Calculated properties

Crystal, Symmetry, Method, E_form [eV per atom]
MoPtSi, F-43m, r2SCAN meta-GGA, 0.05